Calculated properties

Within PET-OMat-S (machine-learned potential), a neutral Pb vacancy in CaPb4S5 (I4/m) (30-atom cell, from the pure elements) is found to have a formation energy of 2.2 eV.

Within GGA-PBEsol, a neutral vacant Mg site in CuMgSi (P31m) (27-atom supercell, referenced to the pure elements) is found to have a formation energy of 1.5 eV.

A neutral vacant Ru site in RuMo2NbN4 (P3m1) (32-atom supercell, referenced to the pure elements) was studied in HSE (remark: doubtful: it includes the strain energy of another functional's geometry), where its formation energy equals -1.7 eV.

Neutral antisite Ga on the Zn sublattice (site 3 of 3) in Ga3Zn4Sr2Ge (C222) (30-atom supercell, referenced to the pure elements) was studied in PET-MAD-S 1.6 (machine-learned potential), where its formation energy equals -0.1 eV.